Q: What does PBEsol give for Zr3C2 (space group P-3m1)?
A: The wavenumber of the lowest-lying optical phonon at the Brillouin zone centre (negative if imaginary) is 124.6 1/cm.